DFT results

| formula | symmetry | system | theory | result |
|---|---|---|---|---|
| LuYIn4Ga2 | Pmm2 | +1% biaxial strain in the (001) plane | DFT (PBE) | average DOS within approximately ±0.2 eV of the Fermi level 0.407 states/eV per atom |
| RuVO$_{4}$ | #65 | (001) biaxial strain, ε = +1% | PBEsol+U | average DOS within approximately ±0.2 eV of the Fermi level 0.537 states/eV per atom; ΔE vs. the undeformed cell 2.284 meV per atom; mean in-plane stress σ$_{∥}$ (positive = tensile) 4.356 GPa |
| ZrTiN2 | R-3m | - | SCAN | average DOS within approximately ±0.2 eV of the Fermi level 0.390 states/eV per atom; avg. Fermi velocity v$_{F}$ 6.866 10⁵ m/s |
| ThZn$_{2}$ | #191 | in the unit cell of ThNi$_{2}$ | r2SCAN meta-GGA | average DOS within approximately ±0.2 eV of the Fermi level 0.987 states/eV per atom |